With r2SCAN+rVV10, we obtain for Pd2Si (10-10) (P-62m) grown on TiN (100) (Fm-3m) a W_sep of 1.74 J m-2, a minimum interfacial distance of 2.25 angstrom and a work function of Pd2Si minus that of TiN of 1.91 eV.
Calculations on a film of Tl (0001) on SiO2 (111) (α-cristobalite type) with r2SCAN+rVV10 (remark: this method failed a lab check: a work of adhesion's change between two substrates) yield a W_sep of 0.20 J m-2, a metal–substrate work of adhesion Wa (not exceeding 2σ_metal) of 0.20 J m-2 and a Young contact angle θY of 126 °.
With r2SCAN+rVV10, we obtain for a film of Pt (111) on β-NaFeO2-structured LiGaO2 (100) (remark: this method failed a lab check: a work of adhesion's change between two substrates) a W_sep of 1.20 J m-2, a metal–substrate work of adhesion Wa (not exceeding 2σ_metal) of 1.20 J m-2 and a Young contact angle θY of 116 °.
Calculations on P-62m CaAgP(10-10) on P-3m1 Ge2As2Te5(0001) with r2SCAN+rVV10 yield a W_sep of 0.85 J m-2, a minimum interfacial distance of 3.13 angstrom and an interface dipole potential step ΔV of -0.93 eV.
With r2SCAN+rVV10, we obtain for Y3TaO7 (010) (C222_1) grown on Cu3TaS4 (100) (P-43m) a W_sep of 0.72 J m-2 and an interface dipole potential step ΔV of -1.91 eV.
With r2SCAN+rVV10, we obtain for Y6WO12 (10-11) (R-3) grown on SiO2 (101) (I-42d) a W_sep of 1.76 J m-2 and an interface dipole potential step ΔV of -2.32 eV.
Calculations on a film of Ti (0001) on SiO2 (101) (α-cristobalite type) with r2SCAN+rVV10 (remark: this method failed its lab check) yield a W_sep of 1.71 J m-2, a metal–substrate work of adhesion Wa (not exceeding 2σ_metal) of 1.71 J m-2 and a Young contact angle θY of 109 °.
With r2SCAN+rVV10, we obtain for Hf3AlN (010) (Cmcm) grown on NbAs (001) (I4_1md) (remark: the work of separation and contact potential missed their lab checks) a W_sep of 3.35 J m-2 and a work function of Hf3AlN minus that of NbAs of -0.24 eV.
Calculations on CuZn(110) on AlPO4(10−12) (berlinite structure) with r2SCAN+rVV10 (remark: this method failed a lab check: a work of adhesion's change between two substrates) yield a W_sep of 0.49 J m-2.
With r2SCAN+rVV10, we obtain for NbP (001) (I4_1md) grown on In2S3 (001) (I4_1/amd) (remark: this method failed a lab check: work of separation) a W_sep of 0.86 J m-2.
Calculations on Si (111) (Fd-3m) grown on OsSb2 (010) (Pnnm) with r2SCAN+rVV10 yield a W_sep of 1.90 J m-2 and an interface dipole potential step ΔV of -0.18 eV.
With r2SCAN+rVV10, we obtain for AuSn (10-11) (P6_3/mmc) grown on SnSe (100) (Pnma) (remark: this method failed a lab check: work of separation) a W_sep of 0.57 J m-2.
Calculations on Cu3TaS4 (110) (P-43m) grown on La2Zr2O7 (110) (Fd-3m) with r2SCAN+rVV10 yield a W_sep of 0.59 J m-2 and an interface dipole potential step ΔV of 3.35 eV.
Calculations on C (110) (Fd-3m) grown on AlN (11-20) (P6_3mc) with r2SCAN+rVV10 yield a W_sep of 2.03 J m-2 and an interface dipole potential step ΔV of 1.94 eV.
Calculations on R-3c In5Cl9(11-20) on Cm B4C(010) with r2SCAN+rVV10 yield a W_sep of 1.63 J m-2 and an interface dipole potential step ΔV of -0.32 eV.
Calculations on Ti3InN (110) (Pm-3m) grown on LaSb5O12 (10-14) (R-3m) with r2SCAN+rVV10 (remark: this method failed a lab check: work of separation) yield a W_sep of 4.55 J m-2.